Computed values

Formula & Symmetry & Theory & Energy of mixing ΔE$_{mix}$ (reference states: ZrTiO$_4$ and ZrSnO$_4$, both in space group I$\bar{4}$m2) [meV/atom] \\
\hline
SnTiZr$_2$O$_8$ & C222 & r2SCAN & 0.761 \\